DFT results

| Compound | Symmetry | System | Method | Remark | γ_surf [J m-2] |
|---|---|---|---|---|---|
| tetragonal Ni2TlS2 | I4/mmm | (100)-oriented surface, 7.4 Å thick layer | DFT-PBE | doubtful: it includes the strain energy of another functional's geometry | 0.3 |